HSEsol run on Mg2IrPtCu4 in I4/mmm, No. 139 (remark: without LO-TO splitting) finished: highest zone-center phonon = 331 cm⁻¹
DFT-r2SCAN run on InGa2NSb2 in Cm, No. 8 (remark: without LO-TO splitting) finished: highest zone-center phonon = 562 cm⁻¹
DFT-PBEsol run on NbRuRhAl in P4mm, No. 99 (remark: without LO-TO splitting) finished: highest zone-center phonon = 348 cm⁻¹
DFT (LDA) run on Ta2CrCu in Fm-3m, No. 225 (remark: without LO-TO splitting) finished: highest zone-center phonon = 241 cm⁻¹
DFT-r2SCAN run on SrRu2As2 in I4/mmm (remark: without LO-TO splitting) finished: highest zone-center phonon = 279 cm⁻¹
DFT-PBEsol run on Ag2TlBiCl6 in R3, No. 146, +2% biaxial strain in the (0001) plane (remark: without LO-TO splitting) finished: highest zone-center phonon = 249 cm⁻¹
DFT-r2SCAN run on H4PbNCl3 in R3, No. 146, at 4 GPa (remark: without LO-TO splitting) finished: highest zone-center phonon = 3431 cm⁻¹
DFT-PBEsol run on CoGe2 in Cmce, No. 64, +1.5% biaxial strain in the (001) plane (remark: without LO-TO splitting) finished: highest zone-center phonon = 286 cm⁻¹
MACE-MPA-0 (machine-learned potential) run on TaRuZnNi in Pmmm, No. 47 (remark: without LO-TO splitting) finished: highest zone-center phonon = 238 cm⁻¹
DFT-PBEsol run on YHf2N3 in P-3m1, +2% uniaxial strain along [0001], other dimensions held (remark: without LO-TO splitting) finished: highest zone-center phonon = 516 cm⁻¹
r2SCAN+D3(BJ) run on Hf2TiSe3S3 in P1, No. 1, at 4.5 GPa (remark: without LO-TO splitting) finished: highest zone-center phonon = 339 cm⁻¹
DFT-HSE06 run on K4ZnSb2 in R-3m, No. 166, -1% biaxial strain in the (10-10) plane (remark: without LO-TO splitting) finished: highest zone-center phonon = 283 cm⁻¹
DFT-r2SCAN run on TiHfSb in I4/mmm, No. 139 (remark: without LO-TO splitting) finished: highest zone-center phonon = 222 cm⁻¹
PET-MAD-S 1.6 (machine-learned potential) run on Be2CuAlS4 in I-42m, No. 121 (remark: without LO-TO splitting) finished: highest zone-center phonon = 566 cm⁻¹
DFT (LDA) run on 1T-PdTe2, -2.25% uniaxial strain along [0001] (remark: without LO-TO splitting) finished: highest zone-center phonon = 189 cm⁻¹
DFT-r2SCAN run on In5N4Sb in R3m, No. 160 (remark: without LO-TO splitting) finished: highest zone-center phonon = 597 cm⁻¹
DFT-HSE06 run on AgCu4Sn in F-43m, No. 216 (remark: without LO-TO splitting) finished: highest zone-center phonon = 292 cm⁻¹
DFT-r2SCAN run on ScSnTe in P4/nmm, +1% biaxial strain in the (001) plane, other dimensions held (remark: without LO-TO splitting) finished: highest zone-center phonon = 182 cm⁻¹
DFT-r2SCAN run on Mg2Hg5S7 in R3m, +1.5% shear strain between [0001] and [1-100] (remark: without LO-TO splitting) finished: highest zone-center phonon = 376 cm⁻¹
PET-OMAD-S (machine-learned potential) run on Zr3B4 in Immm, No. 71, on the lattice of Nb3B4 (remark: without LO-TO splitting) finished: highest zone-center phonon = 818 cm⁻¹
DFT-PBEsol run on MgHg2Zn3Te6 in P3m1, No. 156 (remark: without LO-TO splitting) finished: highest zone-center phonon = 273 cm⁻¹
HISS run on InGa3As4 in Pmm2, No. 25, +1% biaxial strain in the (010) plane (remark: without LO-TO splitting) finished: highest zone-center phonon = 273 cm⁻¹
DFT-HSE06 run on D019 Ni3Sn, -2.4% uniaxial strain along [1-100] (remark: without LO-TO splitting) finished: highest zone-center phonon = 274 cm⁻¹
PET-MAD-S 1.6 (machine-learned potential) run on Al8Si in I4/mmm (remark: without LO-TO splitting) finished: highest zone-center phonon = 299 cm⁻¹